Calculated properties

Compound & Case & Method & Remark & Result \\
\hline
gallium(III) nitride (GaN) & S on the N site complexed with interstitial F, charge 0, atom: S with 4 Ga at 2.17 to 2.33 Å and 1 F at 2.34 Å, part of the defect & HSE06 ΔSCF on r2SCAN geometries & such values missed their lab check, which had only other elements & S 2p core-level binding energy shift relative to substitutional S on the N site in charge state +1 -0.71 eV \\
silicon (Si) & S substitutional complexed with a Se substitutional, charge +2, atom: S with 3 Si at 2.28 to 2.29 Å, part of the defect & r2SCAN ΔSCF & such values missed their lab check, which had only other elements; one k-point can split like atoms by about 0.3 eV; less sure, as charge may have moved towards the hole & S 2p core-level binding energy shift relative to substitutional S on the Si site in charge state 0 0.56 eV; core-hole screening contribution to the S 2p binding-energy shift with respect to substitutional S_Si with charge 0 0.43 eV \\